Computed values

LiRhSe2 in R-3m / MS0 / onset of strong absorption (10 per μm) 1.607 eV / reflectance at 589 nm 43.08 % / refractive index at 589 nm 3.939 / extinction coefficient at 589 nm 1.813 / refractive index at 193 nm 2.283 / extinction coefficient at 193 nm 1.873
hexagonal Mg5CdO6 in P-6m2 / DFT-r2SCAN / onset of strong absorption (10 per μm) 4.926 eV / reflectance at 589 nm 8.839 % / refractive index at 589 nm 1.846 / extinction coefficient at 589 nm 0.003 / refractive index at 193 nm 1.872 / extinction coefficient at 193 nm 0.373
tetragonal SrMg2Bi2 in I4/mmm / DFT-r2SCAN / onset of strong absorption (10 per μm) 1.765 eV / reflectance at 589 nm 46.12 % / refractive index at 589 nm 4.705 / extinction coefficient at 589 nm 1.544 / refractive index at 193 nm 0.745 / extinction coefficient at 193 nm 2.035
cubic Rb2NaAlCl6 in Fm-3m / DFT-HSE06 / onset of strong absorption (10 per μm) 7.366 eV / reflectance at 589 nm 6.136 % / refractive index at 589 nm 1.659 / extinction coefficient at 589 nm 0.000 / refractive index at 193 nm 1.923 / extinction coefficient at 193 nm 0.065